Calculated properties

Cs1 Rb2 Se4 Ta1 in I$\bar{4}$2m; r²SCAN (remark: without LO-TO splitting); maximum zone-center phonon frequency (no LO-TO splitting): 269 1/cm